formula  space group  case  method  result
CaLaNiCu  Amm2  -4.5% uniaxial strain along [001], other dimensions held  r2SCAN  mean distance to the nearest neighbour 2.741 Å; shortest distance from Ni to its first shell of neighbours 2.507 Å; longest distance from Ni to its first shell of neighbours 2.507 Å
Zr2SnS6  C2/m  on the lattice of Zr2TiS6  r2SCAN+rVV10  mean distance to the nearest neighbour 2.520 Å; mean distance from the Sn site to its 6 nearest neighbours 2.555 Å
CdHgZn2S4  R3m  -4.5% uniaxial strain along [11-20], other dimensions held  HSE06  mean distance to the nearest neighbour 2.382 Å; shortest distance from Hg to its first shell of neighbours 2.477 Å; longest distance from Hg to its first shell of neighbours 2.509 Å
delafossite YCuO2  R-3m  +2% uniaxial strain along [11-20], other dimensions held  r2SCAN  mean distance to the nearest neighbour 1.932 Å; shortest distance from Y to its first shell of neighbours 2.287 Å; longest distance from Y to its first shell of neighbours 2.304 Å